crystal; symmetry; system; method; remark; density of electronic states g(E) within roughly 0.4 eV on either side of the Fermi level [states/eV per atom]
Mo3ReS5Se3; Cm; neutral S vacancy (site 1 of 5), 24-atom cell; HSE; doubtful: the cells may differ in a second way, such as a distortion that only some of them made, so their differences needn't come from the stated change; 0.236